Calculated properties

amorphous indium gallium zinc oxide with an atomic ratio of In:Ga:Zn = 5:1:6, In atom (bonded to 5 O; 3.96 Å from the defect) at interstitial H (charge +1; as a hydroxyl; nearest metals Zn at 2.5 Å, Zn at 2.5 Å, Zn at 2.5 Å, Zn at 2.6 Å and Zn at 2.8 Å); r²SCAN (remark: such values missed their lab check, which had only other elements; a learned potential made the glass; includes a lasting rearrangement of the glass; the sign means little, as η is near 1); ¹¹⁵In quadrupolar coupling constant C_Q: -168 MHz; asymmetry parameter η of the electric field gradient tensor: 0.91
a-Al$_2$O$_3$ on a-InGaZnO$_4$, O atom (bonded to 1 H at 0.97 Å, 1 Ga at 2.08 Å, 1 Zn at 2.23 Å and 1 In at 2.26 Å; bonded to the added H; 0.9 Å into the amorphous InGaZnO4 from the interface) at an O vacancy with added H and F (charge +2; 0.6 Å into the amorphous InGaZnO4 from the interface) in a stack; PBEsol ΔSCF on HSE06 geometries (remark: atoms' shifts narrowly missed their lab check; one small model of the interface; includes a wider rearrangement of the stack; an unsure alignment); O 1s binding energy shift relative to the average inside the defect-free amorphous InGaZnO$_4$: 1.72 eV; oxygen 1s chemical shift excluding final-state screening, referred to the average photoemission line inside the amorphous InGaZnO$_4$ film without the defect: 0.96 eV; final-state relaxation component of the oxygen 1s photoemission shift from the average line inside the amorphous InGaZnO$_4$ before the defect is introduced: 0.76 eV
w-aluminium nitride, Au substitutional on Al, charge +1, spin 3/2, about C3v symmetry, nucleus: N with 4 Al at 1.87 to 1.90 Å, 4.8 Å from the atom with the most spin, mean of 6 alike; r2SCAN on HSE06 geometries; quadrupolar coupling constant C$_Q$ for nitrogen-14: -0.05 MHz; spin density integrated over the atom's Voronoi cell: 0.030 electrons
a free-standing (010) film of 6 cation layers cut from polar orthorhombic (Pca21) ZrO2, polar axis c, 2×1 cell, bare, doped with 2 Gd for Zr and 1 O vacancy per 54 Å² cell, dopants in the outermost cation layer; r2SCAN+rVV10 (remark: this method missed its lab check; the doped film is only metastable with the dopants in the middle; includes a rearrangement of a face with the dopants in the middle); energy of segregation from the middle of the film (negative if exothermic): 0.105 eV per Gd
reaction Mo((CH3)3CN)2(NH)* → Mo((CH3)3CNH)((CH3)3CN)N* on Mo/N-terminated β-Mo2N(001); optB88-vdW//rev-vdW-DF2 (remark: this method puts whole depositions too far uphill); ΔE$_{rxn}$ (species adsorbed separately): 0.12 eV
ordered Hf$_{0.5}$Zr$_{0.5}$O$_2$ (space group Pc), vacancy-H pair (Va$_\text{O}$–H$_\text{i}$), O site, 2 Hf + 2 Zr neighbours at a mean 2.19 Å, net moment 0 μB at charge -1 and 1 μB at charge -2, metastable form at charge -2; r2SCAN + one-dimensional multiphonon theory with HSE06 coupling (remark: one charge would lose its carrier to a band; from an extrapolated curve; such values missed their lab check badly, and real capture can be far faster); σ$_n$(T = 300 K) for direct multiphonon capture of an electron at a defect of charge -1: 1.4e-18 cm²
hafnium(IV) silicate (space group I4$_1$/amd), Ge interstitial defect, ground-state configuration along the migration path; r²SCAN (remark: depends on the cell's size; a rival form or path lies close; not checked against measurements); lowest principal elastic dipole moment at charge +4 and E$_F$ = E$_v$ (positive sign: defect expands the lattice): 20.1 eV; middle eigenvalue of the elastic dipole tensor, charge state +4, E$_F$ at the valence band maximum (positive for lattice expansion): 23.7 eV; most positive principal value of the elastic dipole tensor for charge state +4, Fermi level pinned at the VBM (positive for an expansive defect): 28.6 eV
gaseous SnMe3(acac), name: (acetylacetonato)trimethyltin; G0W0@ωB97X-D3(BJ)//ωB97X-D3(BJ) (remark: not checked against measurements); vertical ionization energy from occupied level 20 (counted from the HOMO, degenerate levels as one): 21.6 eV; vertical ionization energy from occupied level 21 (counted from the HOMO, degenerate levels as one): 22.2 eV; vertical ionization energy from occupied level 22 (counted from the HOMO, degenerate levels as one): 22.6 eV; vertical ionization energy from occupied level 23 (counted from the HOMO, degenerate levels as one): 23.9 eV; vertical ionization energy from occupied level 24 (counted from the HOMO, degenerate levels as one): 24.6 eV; vertical ionization energy from occupied level 25 (counted from the HOMO, degenerate levels as one): 31.3 eV
CHCHCHCHCCH(a) → CHCCHCHCCH(a) + H(a) on the W(110) facet; harmonic transition-state theory on RPBE//rev-vdW-DF2; lg(k$_{fwd}$/s⁻¹) at 200 °C: 8.2; lg(k$_{fwd}$/s⁻¹) at 300 °C: 9.1; lg(k$_{fwd}$/s⁻¹) at 400 °C: 9.8; common logarithm of the rate constant of the back reaction in s⁻¹ per site, at 300 °C and unit coverages: -2.5
Ti diffusion along the Σ11 (113)[1-10] symmetric tilt grain boundary in fcc Cu; GGA-PBEsol (remark: the same calculation in r2SCAN missed its lab check); migration energy of the Ti–vacancy pair on Cu sites along [1$\bar{1}$0]: 0.71 eV; migration energy of the Ti–vacancy pair on Cu sites along [33$\bar{2}$]: 1.07 eV
single He atom inserted into amorphous Ta$_2$N, in one cell, at the highest saddle of the easiest endless path, with nearby atoms Ta 1.91, Ta 1.95, N 2.13, Ta 2.21 Å away, without zero-point energy; PBEsol on rescaled r2SCAN geometries (remark: not checked against measurements; a cell of the glass isn't fully settled; the settled glass's own saddles weren't calculated, which makes the barrier unsure; for H in metallic glasses such barriers are mostly above the measured ones; a learned potential made the glass); activation energy of permeation per atom, from He gas: 4.00 eV; diffusion energy barrier: 2.78 eV
zinc-blende GaAs (space group F-43m), Sn on Ga's site next to a vacancy of As, net spin 1 μB at charge +1 and 0 μB at charge 0, in a metastable form at charge +1; r²SCAN (remark: one charge is never the lowest (negative U); this method missed its lab check); (+/0) donor level above the valence band: 0.28 eV; (+/0) donor level below the conduction band: 0.68 eV
4H-SiC (space group P63mc), Mg on Si's site next to P on C's site, 4H polytype, charge +1, spin 1, on the quasi-cubic site of C and the quasi-cubic site of Si, about Cs symmetry, nucleus: P with 3 Si at 2.14 to 2.16 Å and 1 Mg at 2.36 Å, part of the defect, 3.19 Å from the atom with the most spin; r2SCAN on HSE06 geometries; spin density integrated over the atom's Voronoi cell: 0.119 electrons
amorphous indium gallium zinc oxide with an atomic ratio of In:Ga:Zn = 10:1:1, O atom (neighbours Ga at 1.92 Å (which has 4 O), In at 2.10 Å (6 O), In at 2.13 Å (5 O); 2.61 Å from the defect) at interstitial H (charge -1; as H on metal; nearest metals Ga at 1.6 Å, In at 2.9 Å, In at 3.1 Å, Zn at 3.2 Å and In at 3.3 Å); HSE06 on r2SCAN geometries (remark: such values missed their lab check; a learned potential made the glass; the structure isn't a minimum in HSE06; usually not the lowest form at this charge); C_Q(¹⁷O): 5.90 MHz; asymmetry parameter η of the electric field gradient tensor: 0.12
NaCl-type MgO supercell (16 f.u.) with 1 Sc and 1 Li substituting for Mg, most stable configuration found, cell and ions fully relaxed, I4/mmm symmetry; r2SCAN+rVV10 (remark: not checked against measurements); VBM O fraction: 0.98; CBM O fraction: 0.50; CBM Mg fraction: 0.47
TS for Ge-O bond breaking by H2O in the Ge(OH)$_3$-OGe(OH)$_3$ cluster model of GeO$_2$, in water, no further explicit waters, etchant at 1 mol/L, direct path with no adduct; at this point: Ge-O forms, Ge-O breaks and H transfer; B3LYP-D4/C-PCM; internuclear distance of the scissile Ge–O bond to the leaving group: 2.287 angstrom; imaginary-mode frequency ν$_i$ (magnitude): 676 cm^-1; germanium–oxygen separation along the forming bond: 1.910 angstrom; angle θ between the incipient bond and the bond to the leaving group (LG): 66 deg
transition structure for formation of RuClF4 and SiCl3F via gas-phase ligand exchange of RuF5 with SiCl4, on the quartet potential energy surface; ωB97X-D3(BJ); absolute frequency of the imaginary mode: 80 cm^-1; total Hirshfeld charge of the reactant 1 fragment: -0.05 e; summed atomic spin populations Σρ_spin of the reactant 1 fragment: 2.94
reconstructed m-HfO$_2$(001) (initially bare) with 0.9 per nm² of O→2 Br substitutions, recoil ejection of HfBr from the surface, HfBr (bridging ligands included) given a 20.49 eV kick normal to and out of the surface, 5 Hf-O and 2 Br-Hf bonds to the surface, Hf lying 1.92 Å below the top atom, 1.06 nm² lateral cell, 0 K, one MD run, desorbing fragment = kicked atoms with retained ligands, minus any fragments that broke loose; r2SCAN molecular dynamics; peak restoring force F$_{max}$ on the ejecting fragment: 6.68 eV/Å; rise of the departing fragment at the greatest force: 2.65 angstrom
one excess Ag atom in hydrogenated a-SiCN at 39 at.% H, Fermi level at the middle of the band gap; HSE06 on r2SCAN geometries (remark: not checked against measurements; the glass is a bond-switching model; no lower charge was tried); preferred charge state: 1 e
the reaction Cu(hfac)2* + H* → Cu(hfac)* + Hhfac* on Al/Cu-terminated η2-CuAl(001) (axes b < c < a), Hhfac: hexafluoroacetylacetone (enol), hfac: hexafluoroacetylacetonate; r2SCAN+rVV10//rev-vdW-DF2 (remark: the same calculation in rev-vdW-DF2 missed its lab check); energy barrier measured from the isolated adsorbed reactants: 1.69 eV
2H-MoS$_2$ (P63/mmc) with a substitutional Nb_Mo density of 5.8×10²⁰ cm⁻³ (3.12% of the Mo sublattice), ordered uncharged dopants in a bulk layered crystal, r2SCAN+rVV10-optimized lattice of the undoped material, spin-orbit effects ignored; HSE06 on r2SCAN+rVV10 geometries (remark: this method missed its lab check); m*$_h$,opt: 0.773 m_0; ħω_p: 1.01 eV
bare Ir(111) surface, ordered monolayer of the carboxylic acid C12H25NO2 (R-COOH → RCOO* + ½ H2, R = 11-aminoundecyl); optB88-vdW on rev-vdW-DF2 geometries (remark: this kind of calculation missed its lab check); surface density that minimises the energy per adsorbed molecule (3.93, 4.49 and 5.24 compared): 4.49 molecules/nm²
stibnite diantimony trisulfide, N interstitial defect; DD-RSH-CAM (remark: a lower state may be missing; a further charge may be stable; this method missed its lab check); highest stable charge state: 5 e; q$_{min}$ (lowest stable charge state): -3 e
SiH$_2$I adsorbate on CoSi$_2$(111) (Si termination) precovered with diisopropylacetamidinate at 1.3 nm⁻², 1.49 nm² cell, iPr-amd: N,N'-diisopropylacetamidinate; RPBE//rev-vdW-DF2 (remark: the same calculation in rev-vdW-DF2 missed its lab check on clean surfaces); formation energy relative to SiH$_4$(g), HI(g) and H$_2$(g): -0.30 eV